1. reaction Sc(Me-amd)3* → Sc(CH3NC(CH3)NCH2)(Me-amd)2* + H* on Al/Sc-terminated Al3Sc(111) precovered with 10.3 Sc per nm², 2.03 nm² cell, Me-amd: N,N'-dimethylacetamidinate: harmonic transition-state theory on RPBE//rev-vdW-DF2 (remark: the surface itself rearranges; the barrier may be too high, as the path starts above the reactants' lowest state; may be too fast, as any rise to the separated fragments isn't counted) log₁₀ of the forward rate constant k_f (s⁻¹) at 200 °C 7.6, log₁₀ of the forward rate constant k_f (s⁻¹) at 300 °C 8.5, log₁₀ of the forward rate constant k_f (s⁻¹) at 400 °C 9.1
2. wurtzite zinc oxide, ruthenium dopant on a zinc site, total spin moment of 1 μB in the +3 charge state and 0 μB in the +2 charge state: HISS (remark: such barriers missed their lab check, and real ones can be far lower) classical barrier for electron capture at charge state +3 (configuration-coordinate diagram) 1.02 eV, E_b (Marcus), electron capture, q = +3 1.16 eV, classical hole-capture energy barrier from the crossing of the configuration-coordinate curves, initial charge +2 0.05 eV, ΔE_b for h⁺ capture (Marcus), initial charge state +2 0.06 eV
3. ligand redistribution SiF₃CH₃(g) + Al(CH₃)₃(g) → SiF₂(CH₃)₂(g) + Al(CH₃)₂F(g): PBE0-D3(BJ)//ωB97X-D3(BJ) (remark: not checked against measurements) enthalpy of the singlet transition state relative to the separated reactants at 298 K 43.5 kJ mol⁻¹
4. bare rutile GeO2(110), ordered monolayer of the phosphonic acid C18H39O3P (R-PO(OH)2 → RPO3H* + H*, R = octadecyl, H* on a surface anion), 4.2 molecules per nm², 3 per cell: rev-vdW-DF2 (remark: this kind of calculation missed its lab check; sensitive to the slab's thickness; such tilts were far too large; not every molecule is bonded to the surface; protons moved, so the layer isn't quite the equation's product) mean tilt angle θ of the tails relative to the surface normal 41.3 °
5. cleavage of Si₃H₈* into SiH₃SiH₂SiH₂* + H* on a CoSi₂(111) slab terminated by Si and pre-covered by 3.6 CO per nm², cell cross-section 1.12 nm^2: optB88-vdW//rev-vdW-DF2 (remark: the same calculation in rev-vdW-DF2 missed its lab check on clean surfaces' barriers) forward activation barrier from the adsorbed reactant 0.70 eV, reverse activation energy relative to the separately adsorbed products 1.14 eV, TS energy vs. gas-phase reactant 0.05 eV
6. the reaction HCHO* → HCO* + H* on Ru(0001) precovered with 5.9 CH3 per nm², 1.02 nm² cell: r²SCAN+rVV10//rev-vdW-DF2 (remark: the same calculation in rev-vdW-DF2 missed its lab check on clean surfaces' barriers; an adsorbed state may be short-lived) reverse activation energy relative to the separately adsorbed products 0.67 eV
7. aqueous cleavage of the Si-O bond of Si(C(CH3)3)(OH)2-OSiH3 (a cluster model of a low-k film or a silane's monolayer) by acid hydrolysis with H3O⁺, 3 additional explicit water molecules, 1 M etchant, associative mechanism: ωB97M-V/SMD//B3LYP-D4 (remark: this method missed its lab check; in ωB97M-V/SMD it lies below a neighboring minimum, so is no barrier from that side; probably too high, as the hydronium must stay beside the bond) Gibbs free energy of TS2 (Si–O bond cleavage) relative to the separated reactants at 25 °C 94.3 kJ mol⁻¹
8. 4H-silicon carbide (No. 186), nickel dopant on a silicon site, 4H, Si(h) site, charge state -2, 2 unpaired electrons, free-carrier scattering neglected, directionally averaged: r²SCAN + T-matrix and Boltzmann transport (remark: this method missed its lab check on dopants that give free carriers; the defect's scattering is probably a little low; leaves out scattering by the defect's spin or reorientation; rough, as it's largely extrapolated to long waves) κ_L at 300 K with 1 × 10²¹ defects/cm³ 71.5 W m⁻¹ K⁻¹
9. reaction Al(CH3)2Cl* → Al(CH3)2* + Cl* on Al-terminated γ-TiAl(110) precovered with 3.7 CH3CH(CH3)O per nm², cell cross-section 1.37 nm^2: r²SCAN+rVV10//rev-vdW-DF2 (remark: the same calculation in rev-vdW-DF2 missed its lab check on clean surfaces' barriers; an adsorbed state may be short-lived; the layer rearranges into a higher form than its reference, and a lower one may exist; the search may have missed a lower arrangement of the layer; no saddle, as the path falls straight to the products; the slab's lower magnetic state isn't used) energy of the highest point on the proposed path relative to the adsorbed reactant 0.04 eV
10. amorphous Al2O3 on amorphous InGaZnO4, Al atom (bonded to 3 O at 1.73 to 1.74 Å and 1 Cl at 2.18 Å; bonded to the added Cl; 3.9 Å into the amorphous Al2O3 from the interface) at an O vacancy with added Cl (charge +1; 2.1 Å into the amorphous Al2O3 from the interface) in a stack: r²SCAN ΔSCF on HSE06 geometries (remark: atoms' shifts narrowly missed their lab check; one small model of the interface; includes a wider rearrangement of the stack; the frozen core made Al's shifts 12% off in test molecules) change in the same atom's Al 2p binding energy on introducing the defect 0.75 eV
11. antipolar Pbca HfO₂ with a cation-site Sr fraction of 3.12% and O-site vacancy fractions of 1.56% compensating plus 1.56% uncompensated, 0 GPa, Hf₃₁SrO₆₂ quasirandom supercell, single configuration: r²SCAN+rVV10 (remark: not checked against measurements) theoretical E_g (counting any defect levels) 1.91 eV
12. gaseous W(CO)(N2), name: carbonyl(dinitrogen)tungsten: binary-encounter-Bethe (BEB) theory on G0W0 levels//ωB97X-D3(BJ) (remark: not checked against measurements; a ground state's spin is unsure) total electron-impact ionization cross section at 50 eV 13.5 Å², total electron-impact ionization cross section at 70 eV 14.0 Å², total electron-impact ionization cross section at 100 eV 13.5 Å², total electron-impact ionization cross section at 200 eV 10.8 Å², total electron-impact ionization cross section at 500 eV 6.40 Å², total electron-impact ionization cross section at 1000 eV 3.90 Å²
13. reaction [Pt(OH)₄(H₂O)₂] + C₂H₂O₄ ⇌ [Pt(C₂O₄)(OH)₂(H₂O)₂] + 2 H₂O in aqueous solution, ligand, in any protonation state: oxalate: LC-ωPBE-D3(BJ)/SMD//B3LYP-D4 with no outer waters (remark: not checked against measurements, and ωB97M-V/SMD's mean absolute error on binding constants is 9.3 log units) log K at 25 °C 14.2
14. the reaction Cu(P(CH3)3)(acac)* + H* → Cu(P(CH3)3)* + Hacac* on Al/Cu-terminated η2-CuAl(001) (axes b < c < a), Hacac: acetylacetone (enol), acac: acetylacetonate: optB88-vdW//rev-vdW-DF2 (remark: the same calculation in rev-vdW-DF2 missed its lab check; the path's real top is probably higher; only an estimate, as no saddle converged) ΔE‡ from the separately adsorbed reactants 1.63 eV
15. bare Ta(110) substrate, ordered monolayer of the thiol C7H8S (R-SH → RS* + ½ H2, R = benzyl), Γ = 4.35 molecules nm⁻², 2/cell: optB88-vdW on rev-vdW-DF2 geometries (remark: not checked against measurements; a packing with broken molecules is lower, so the layer may not last) monolayer formation energy per molecule from the uncoated substrate and the vapor (negative values favorable) -3.15 eV
16. BaTiO₃ in the perovskite structure with 1 Sr and 1 Zr substituting for Ba and Ti, respectively, per 8 f.u., single SQS, zero stress, space group R3m: r²SCAN+rVV10 (remark: not checked against measurements) mean barium–ligand distance 2.845 Å, min. Ba bond length 2.752 Å, ECoN(Ba) 11.9, maximum displacement of barium atoms from their ideal sites 0.11 Å, mean strontium–ligand distance 2.791 Å, min. Sr bond length 2.669 Å
17. the gas-phase ligand exchange Ta(CH3)Cl4 + Al(CH3)3 → Ta(CH3)2Cl3 + Al(CH3)2Cl: collision-limit rate theory on PW6B95-D3(BJ)//ωB97X-D3(BJ) (remark: not checked against measurements; no saddle was found, and the real rate may be far lower) base-10 logarithm of an upper limit to the limiting high-pressure rate constant k_∞ in cm³ molecule⁻¹ s⁻¹ at 100 °C -9.5, base-10 logarithm of an upper limit to the limiting high-pressure rate constant k_∞ in cm³ molecule⁻¹ s⁻¹ at 200 °C -9.5, base-10 logarithm of an upper limit to the limiting high-pressure rate constant k_∞ in cm³ molecule⁻¹ s⁻¹ at 300 °C -9.5, base-10 logarithm of an upper limit to the limiting high-pressure rate constant k_∞ in cm³ molecule⁻¹ s⁻¹ at 400 °C -9.4
18. hexagonal La2O3 (P-3m1), Sn on La's site, charge -2, spin 1/2, about C1 symmetry, nucleus: O with 1 Sn at 2.31 Å and 3 La at 2.31 to 2.45 Å, 2.31 Å from the atom with the most spin, mean of 2 alike: hybrid DFT (HSE06) (remark: this charge is never the stable one) principal component of A(¹⁷O) with the smallest absolute value -10.6 MHz, intermediate-magnitude principal value of the ¹⁷O hyperfine tensor -11.6 MHz, ¹⁷O HFC principal value A_ii (greatest in magnitude) -40.1 MHz, core-polarisation term of the isotropic ¹⁷O HFCC 7.68 MHz
19. F occupying the oxygen site in amorphous 10:1:1 In-Ga-Zn oxide, avg. over sites: HISS (remark: a learned potential made the glass; not checked against measurements; a lower hop is often missed; one hop doesn't show how mobile it is; the sites that gave a value needn't be typical) minimum hopping barrier E_b of F in charge state +1 1.88 eV
20. bixbyite In₂O₃(001) capped with amorphous Al₂O₃, Al atom (bonded to 5 O at 1.74 to 2.03 Å; 3.8 Å from the defect's centre; 1.4 Å into the amorphous Al2O3 from the interface) at an O vacancy with 2 N in place of 2 O beside it (charge +4; 0.9 Å into the amorphous Al2O3 from the interface) in a stack: PBEsol ΔSCF on HSE06 geometries (remark: atoms' shifts narrowly missed their lab check; one small model of the interface; includes a wider rearrangement of the stack; atoms move off their sites; the frozen core made Al's shifts 12% off in test molecules) Al 2p core-level shift with respect to the mean binding energy in the interior of a-Al₂O₃ without the defect 0.09 eV, initial-state contribution to the Al 2p core-level shift relative to the mean line position inside defect-free amorphous Al₂O₃ 0.22 eV, core-hole screening part of the aluminum 2p XPS peak shift from the mean position inside the defect-free amorphous Al₂O₃ layer -0.13 eV
21. [CeF₅(OH)]2- (solvent: water), octahedral structure, 2S + 1 = 1: ωB97M-V/SMD//B3LYP-D4 with no outer waters ε_HOMO -10.503 eV, lowest virtual orbital energy ε_L (possibly a diffuse state) -0.192 eV, solvation free energy (continuum model) -812.2 kJ mol⁻¹, dipole moment relative to the centre of mass 2.57 D
22. amorphous ternary oxide containing indium and gallium in a mole ratio of 1 to 2, O atom (bonded to 1 In and 2 Ga; 3.64 Å from the defect) at interstitial H (charge +1; as a hydroxyl; nearest metals Ga at 2.4 Å, In at 2.6 Å, In at 2.7 Å, In at 3.0 Å and Ga at 3.1 Å): HSE06 on r²SCAN geometries (remark: such values missed their lab check; a learned potential made the glass) ¹⁷O C_Q 5.02 MHz
23. diamond-cubic Ge (Fd-3m), Bi on Ge's site next to S on Ge's site, at the measured lattice, charge 0, spin 1/2, about Cs symmetry, nucleus: Ge with 4 Ge at 2.45 Å, 6.22 Å from the atom with the most spin: DD-PBE0 on HSE06 geometries (remark: this charge is never the stable one; sensitive to the k-mesh; the isotropic part lacks core polarization) isotropic hyperfine coupling A_iso of the ⁷³Ge nucleus -9.96 MHz, ⁷³Ge axial hyperfine parameter b (defined by A∥ = a + 2b) -0.31 MHz
24. Si₂N₂O/Si(001) interface, O atom (bonded to 2 Si at 1.59 to 1.60 Å with an angle of 120°; 3.8 Å from the defect's centre; 4.0 Å into the amorphous Si2N2O from the interface) at an N vacancy (charge +1; 0.7 Å into the amorphous Si2N2O from the interface) in a stack: PBEsol ΔSCF on HSE06 geometries (remark: atoms' shifts narrowly missed their lab check; one small model of the interface; atoms move off their sites) O 1s core-level shift with respect to the mean binding energy in the interior of a-Si₂N₂O without the defect 0.71 eV, initial-state contribution to the O 1s core-level shift relative to the mean line position inside defect-free amorphous Si₂N₂O 0.56 eV, core-hole screening part of the oxygen 1s XPS peak shift from the mean position inside the defect-free amorphous Si₂N₂O layer 0.15 eV
25. diamond cubic silicon (No. 227), complex formed by a substitutional gold impurity and a substitutional selenium impurity, charge +1, spin 1, about C3v symmetry, nucleus: Au with 3 Si at 2.40 Å and 1 Se at 2.74 Å, part of the defect and with the most spin: DD-PBE0 on HSE06 geometries (remark: the ground state is unsure) Voronoi atomic spin population ρ 0.350 electrons
26. amorphous ternary oxide containing gallium and zinc in a mole ratio of 1 to 2, O atom (bonded to 1 Ga and 2 Zn; 3.81 Å from the defect) at an O vacancy (charge +2; the missing O was bonded to 1 Ga and 2 Zn; nearest metals Zn at 1.8 Å, Ga at 1.9 Å, Zn at 2.2 Å, Ga at 3.1 Å and Zn at 3.4 Å): DFT (r2SCAN) (remark: not checked against measurements; a learned potential made the glass; includes a lasting rearrangement of the glass; without the cell's charged background, about 0.2 eV higher per unit of positive charge; with the core hole its sign may differ) O 1s BE shift (initial state only) vs. mean O BE of the defect-free film -0.10 eV, initial-state O 1s core-level binding energy shift relative to the same atom in the defect-free structure -0.20 eV
27. ZrCl adsorbed on Al-terminated D023-ZrAl3(110): rev-vdW-DF2 shortest Zr–Al bond length between adsorbate and surface 2.78 Å, Zr–Cl bond length in the adsorbate 2.37 Å
28. rutile (titanium dioxide), ruthenium dopant on a titanium site, charge +3, spin 1/2, about Cs symmetry, nucleus: O with 3 Ti at 1.93 to 2.03 Å, 3.56 Å from the atom with the most spin, mean of 2 alike: PBEsol on HSE06 geometries isotropic ¹⁷O hyperfine constant A_iso -1.02 MHz, anisotropic ¹⁷O hyperfine coupling constant b (A∥ = a + 2b) -2.35 MHz, ¹⁷O quadrupolar coupling constant C_Q -1.16 MHz, Voronoi atomic spin population ρ 0.014 electrons
29. wurtzite aluminum nitride (No. 186), complex formed by a calcium dopant on an aluminum site and a magnesium dopant on an aluminum site, charge 0, spin 1, about Cs symmetry, nucleus: N with 2 Al at 1.87 Å, 1 Mg at 2.06 Å and 1 Ca at 2.25 Å, 3.77 Å from the atom with the most spin: PBEsol on HSE06 geometries (remark: the ground state is unsure) ¹⁴N isotropic hyperfine coupling constant 6.81 MHz, ¹⁴N dipolar HFCC A_dip (A∥ = A_iso + 2A_dip) 12.9 MHz, ¹⁴N NQCC 4.00 MHz, Voronoi atomic spin population ρ 0.559 electrons
30. magnesium cadmium telluride (Mg₃CdTe₄) (No. 215), tin dopant on a tellurium site, chemically ordered alloy: DD-RSH-CAM (remark: spin-orbit coupling matters here, and is left out) (4+/2+) defect level above the top of the valence band 0.76 eV, (4+/2+) defect level below the bottom of the conduction band 2.60 eV, (2+/0) defect level above the top of the valence band 1.30 eV, (2+/0) defect level below the bottom of the conduction band 2.05 eV, (0/1-) defect level above the top of the valence band 2.03 eV, (0/1-) defect level below the bottom of the conduction band 1.32 eV
31. gas-phase formation of Ta(OOH)Br₄ and HBr from TaBr₅ and H₂O₂ by protonolysis: PBE0-D3(BJ)//ωB97X-D3(BJ) (remark: the same calculation in ωB97M-V missed its lab check on activation energies) enthalpy of the singlet transition state relative to the separated reactants at 298 K 10.6 kJ mol⁻¹
32. hawleyite (cadmium sulphide), vanadium dopant on a cadmium site: r²SCAN with HSE06 band edges (remark: this method missed its lab check) minimum stable charge q_min 0.00 e